monoclinic HfO2, Ba–Cu defect pair (Ba_{Hf}–Cu_{i}), charge +1, spin 1, about C1 symmetry, nucleus: O with 1 Cu at 1.93 Å and 3 Hf at 2.11 to 2.22 Å, 1.93 Å from the atom with the most spin / r²SCAN on HSE06 geometries (remark: in a test radical the isotropic part was over 25% off the all-electron value) / isotropic part of the ¹⁷O hyperfine tensor: -21.6 MHz / anisotropic part b of the ¹⁷O hyperfine interaction (A∥ = a_iso + 2b): -9.31 MHz
baddeleyite (ZrO2), Ti–F defect pair (Ti_{Zr}–F_{i}), charge -2, spin 1/2, about C1 symmetry, nucleus: O with 1 Ti at 1.97 Å and 2 Zr at 2.06 to 2.10 Å, 1.97 Å from the atom with the most spin / r²SCAN on HSE06 geometries (remark: in a test radical the isotropic part was over 25% off the all-electron value) / isotropic part of the ¹⁷O hyperfine tensor: 5.12 MHz / anisotropic part b of the ¹⁷O hyperfine interaction (A∥ = a_iso + 2b): -0.24 MHz
HfZrO4 (Pc, No. 7), Sr–Ti defect pair (SrHf–TiHf), polar orthorhombic phase, Hf and Zr in alternate (001) planes, charge -1, spin 1/2, about C1 symmetry, nucleus: O with 1 O at 2.07 Å, 2 Zr at 2.15 to 2.40 Å and 2 Hf at 2.16 to 2.27 Å, 2.07 Å from the atom with the most spin / DD-PBE0 on HSE06 geometries (remark: this charge is never the stable one) / isotropic part of the ¹⁷O hyperfine tensor: -74.7 MHz / anisotropic part b of the ¹⁷O hyperfine interaction (A∥ = a_iso + 2b): -60.2 MHz / nuclear quadrupole coupling constant of ¹⁷O: -5.67 MHz / Voronoi atomic spin population ρ: 0.365 electrons
α-Al2O3, Zn–Zn defect pair (ZnAl–ZnAl), charge +1, spin 3/2, about C1 symmetry, nucleus: O with 3 Al at 1.89 to 1.96 Å and 1 Zn at 2.14 Å, 2.48 Å from the atom with the most spin / DD-PBE0 on HSE06 geometries (remark: the ground state is unsure) / isotropic part of the ¹⁷O hyperfine tensor: -13.9 MHz / anisotropic part b of the ¹⁷O hyperfine interaction (A∥ = a_iso + 2b): -25.8 MHz / nuclear quadrupole coupling constant of ¹⁷O: -8.48 MHz / Voronoi atomic spin population ρ: 0.469 electrons